{"formula": "plasma-free ALD of Cu metal on Cu(111) with [CuCl]3 and Zn(C2H5)2", "case": "doses: 10 Pa for 2 s then 100 Pa for 10 s, with 5 s purges", "xc": "a mean-field microkinetic model on rev-vdW-DF2 (worse than guessing on published processes)", "remark": "this model missed its lab check; growth may be false or begin too cold, as the functionals may put it too far downhill; self-limited growth; the outcome rests on a by-product's vapour pressure, which is very unsure", "net Cu deposition per ALD cycle at 100 °C [atoms/nm²]": 24}